Simulation summary

r2SCAN gives B_Ga in ordered Ga0.25Al0.75P in P-43m, cubic (ordered phase of the alloy) a Bader charge of the B atom (defect charge 0) of 0.56 e.